At the HSE06 on r2SCAN geometries level, an H atom (of a hydroxyl; nearest O at 0.984 and 2.61 Å; its O has Ga at 1.95 Å (which has 6 O), In at 2.18 Å (6 O); H at 1.48 Å) at two interstitial H from a split H2 (charge 0; as one H on metal and a hydroxyl; the metals nearest to either H are In at 1.9 Å, In at 2.4 Å, Ga at 2.4 Å, In at 2.5 Å and In at 2.9 Å) in amorphous In-Ga-O with In:Ga = 3:1 (remark: such values missed their lab check, which had only other elements; a learned potential made the glass) shows a quadrupole coupling C_Q of ²H of 0.242 MHz and a field-gradient asymmetry η of 0.11.
According to r2SCAN+rVV10//rev-vdW-DF2, CCHCHCHC adsorbate on Al/Cu-terminated θ-phase CuAl2(101) (remark: the same calculation in rev-vdW-DF2 missed its lab check) has a formation energy (against CH4(g) and H2(g)) of 7.66 eV.